DFT results

boron nitride (No. 186), cubic stacking inclusion, four layers thick, on (0001), both faces together / LDA on r2SCAN geometries / change in electron potential energy across the fault in the direction of the cation face -0.158 eV
CdS (P63mc), I2 stacking fault on (0001), under 3% tensile strain along the plane's normal, counting the work against that constant stress / LDA on r2SCAN geometries / change in electron potential energy across the fault in the direction of the cation face -0.043 eV
silicon carbide (No. 186), (0001) double Shockley stacking fault (6,2), 4H polytype, Zhdanov numbers counted towards the Si face, under 2% tensile biaxial strain in the plane / HSE06 on r2SCAN geometries / change in electron potential energy across the fault in the direction of the cation face -0.300 eV
gallium(III) nitride (No. 216), (111) ISF / HSE06 on r2SCAN geometries / change in electron potential energy across the fault in the direction of the cation face 0.191 eV
AlSb (F-43m), extrinsic stacking fault on (111) / HSE06 on r2SCAN geometries / change in electron potential energy across the fault in the direction of the cation face 0.008 eV
InAs (F-43m), inclusion of four hexagonally stacked layers on (111), both faces together / PBEsol on r2SCAN geometries / change in electron potential energy across the fault in the direction of the cation face 0.034 eV
gallium antimonide (No. 216), (111) extrinsic stacking fault / HSE06 on r2SCAN geometries / change in electron potential energy across the fault in the direction of the cation face -0.015 eV
InN (P63mc), I1 stacking fault on (0001), under 2% tensile biaxial strain in the plane / HSE06 on r2SCAN geometries / change in electron potential energy across the fault in the direction of the cation face -0.161 eV
gallium(III) arsenide (No. 186), I1 stacking fault on (0001) / PBEsol on r2SCAN geometries / change in electron potential energy across the fault in the direction of the cation face 0.002 eV
indium(III) phosphide (No. 216), (111) extrinsic stacking fault / PBEsol on r2SCAN geometries / change in electron potential energy across the fault in the direction of the cation face 0.024 eV
aluminum nitride (No. 186), I1 stacking fault on (0001) / LDA on r2SCAN geometries / change in electron potential energy across the fault in the direction of the cation face -0.282 eV
boron phosphide (No. 216), (111) extrinsic stacking fault / PBEsol on r2SCAN geometries / change in electron potential energy across the fault in the direction of the cation face -0.097 eV
ZnS (P63mc), I1 stacking fault on (0001) / PBEsol on r2SCAN geometries / change in electron potential energy across the fault in the direction of the cation face -0.008 eV
boron arsenide (No. 216), (111) ISF, under 2% compressive biaxial strain in the plane / LDA on r2SCAN geometries / change in electron potential energy across the fault in the direction of the cation face -0.044 eV
InSb (F-43m), coherent twin boundary on (111), a rotation twin / HSE06 on r2SCAN geometries (remark: the cell has little or no gap) / change in electron potential energy across the fault in the direction of the cation face 0.001 eV
zinc telluride (No. 216), (111) extrinsic stacking fault / HSE06 on r2SCAN geometries / change in electron potential energy across the fault in the direction of the cation face -0.013 eV